DFT results

* Zr₂HfS₆ (space group P3̄m1, No. 164): DFT (PBE) wavenumber of the lowest-lying optical phonon at the Brillouin zone centre (negative if imaginary) 50.42 cm^-1
* RbLuSe₂ (space group R3̄m, No. 166), under uniaxial strain of +3% in the [0001] direction, other dimensions fixed: SevenNet-0+D3(BJ) (machine-learned potential) wavenumber of the lowest-lying optical phonon at the Brillouin zone centre (negative if imaginary) 56.40 cm^-1